Computed values

* amorphous Ga-Zn oxide (Ga:Zn = 5:1), Ga atom (bonded to 5 O; 2.39 Å from the defect) at interstitial H (charge +1; as a hydroxyl; nearest metals Ga at 2.3 Å, Ga at 2.4 Å, Zn at 2.4 Å, Ga at 2.7 Å and Ga at 2.8 Å): r2SCAN (remark: not checked against measurements; a learned potential made the glass; without the cell's charged background, about 0.2 eV higher per unit of positive charge; with the core hole its sign may differ) initial-state Ga 1s core-level shift (CLS) from the mean Ga binding energy in the defect-free film 0.04 eV, defect-induced initial-state shift in the Ga 1s binding energy of the same atom -0.03 eV
* amorphous oxide of In and Ga in the atomic ratio 1:1, Ga atom (bonded to 5 O and 1 H; to 5 O without the defect; 1.97 Å from the defect) at interstitial H (charge -1; as H on metal; nearest metals Ga at 1.6 Å, Ga at 2.0 Å, Ga at 2.8 Å, In at 3.2 Å and In at 3.2 Å): r2SCAN (remark: not checked against measurements; a learned potential made the glass; usually not the lowest form at this charge; without the cell's charged background, about 0.2 eV higher per unit of positive charge; with the core hole its sign may differ) initial-state Ga 1s core-level shift (CLS) from the mean Ga binding energy in the defect-free film 0.20 eV, defect-induced initial-state shift in the Ga 1s binding energy of the same atom -0.11 eV
* amorphous indium gallium zinc oxide with an atomic ratio of In:Ga:Zn = 1:1:2, Ga atom (bonded to 4 O; 2.72 Å from the defect) at interstitial H (charge +1; as a hydroxyl; nearest metals Ga at 2.3 Å, Zn at 2.4 Å, Ga at 2.7 Å, Zn at 2.9 Å and Ga at 3.6 Å): r2SCAN (remark: not checked against measurements; a learned potential made the glass; without the cell's charged background, about 0.2 eV higher per unit of positive charge; with the core hole its sign may differ) initial-state Ga 1s core-level shift (CLS) from the mean Ga binding energy in the defect-free film 0.10 eV, defect-induced initial-state shift in the Ga 1s binding energy of the same atom 0.06 eV
* non-crystalline Ga2O3, Ga atom (bonded to 4 O; 3.85 Å from the defect) at an O vacancy (charge 0; the missing O was bonded to 3 Ga; nearest metals Ga at 1.3 Å, Ga at 1.8 Å, Ga at 1.9 Å, Ga at 3.2 Å and Ga at 3.4 Å): r2SCAN (remark: not checked against measurements; a learned potential made the glass; includes a lasting rearrangement of the glass; with the core hole its sign may differ) initial-state Ga 1s core-level shift (CLS) from the mean Ga binding energy in the defect-free film -0.58 eV, defect-induced initial-state shift in the Ga 1s binding energy of the same atom -0.95 eV
* low-density non-crystalline InGaZnO4 (mass density 5.24 g/cm³), Ga atom (bonded to 4 O; 3.73 Å from the defect) at an O vacancy (charge 0; the missing O was bonded to 2 Ga and 2 Zn; nearest metals Ga at 1.5 Å, Ga at 1.6 Å, Zn at 2.5 Å, Zn at 3.3 Å and Zn at 3.6 Å): r2SCAN (remark: not checked against measurements; a learned potential made the glass; with the core hole its sign may differ) initial-state Ga 1s core-level shift (CLS) from the mean Ga binding energy in the defect-free film -0.50 eV, defect-induced initial-state shift in the Ga 1s binding energy of the same atom -0.18 eV
* amorphous indium gallium zinc oxide with an atomic ratio of In:Ga:Zn = 1:2:1, Ga atom (with a share of the trapped electrons; neighbours O at 1.90, 1.96 and 2.08 Å; nearest metal Zn at 2.38 Å; 4.02 Å from the defect) at an O vacancy holding one H (charge -1; as H on metal; the missing O was bonded to 1 In, 2 Ga and 1 Zn; nearest metals Zn at 1.8 Å, In at 2.2 Å, Ga at 2.4 Å, Ga at 3.1 Å and Zn at 3.4 Å): r2SCAN (remark: not checked against measurements; a learned potential made the glass; it may ionize in a larger cell; metals trap two of the electrons, and in HSE06 such forms are almost never as stable as charge +1; without the cell's charged background, about 0.2 eV higher per unit of positive charge; with the core hole its sign may differ) initial-state Ga 1s core-level shift (CLS) from the mean Ga binding energy in the defect-free film -0.04 eV, defect-induced initial-state shift in the Ga 1s binding energy of the same atom -0.22 eV
* amorphous In-Ga-Zn oxide (In:Ga:Zn = 1:3:2), Ga atom (bonded to 4 O; 2.50 Å from the defect) at interstitial H (charge -1; as a hydroxyl; nearest metals Ga at 2.4 Å, Ga at 2.5 Å, Ga at 2.5 Å, Ga at 2.7 Å and In at 3.3 Å): r2SCAN (remark: not checked against measurements; a learned potential made the glass; it may ionize in a larger cell; metals trap two of the electrons, and in HSE06 such forms are almost never as stable as charge +1; without the cell's charged background, about 0.2 eV higher per unit of positive charge; with the core hole its sign may differ) initial-state Ga 1s core-level shift (CLS) from the mean Ga binding energy in the defect-free film -0.13 eV, defect-induced initial-state shift in the Ga 1s binding energy of the same atom -0.06 eV
* amorphous oxide of Ga and Zn in the atomic ratio 2:1, Ga atom (bonded to 5 O; 3.57 Å from the defect) at an O vacancy (charge 0; the missing O was bonded to 3 Ga; nearest metals Ga at 1.6 Å, Ga at 1.7 Å, Ga at 2.4 Å, Ga at 2.8 Å and Zn at 3.1 Å): r2SCAN (remark: not checked against measurements; a learned potential made the glass; includes a lasting rearrangement of the glass; with the core hole its sign may differ) initial-state Ga 1s core-level shift (CLS) from the mean Ga binding energy in the defect-free film -0.45 eV, defect-induced initial-state shift in the Ga 1s binding energy of the same atom -0.28 eV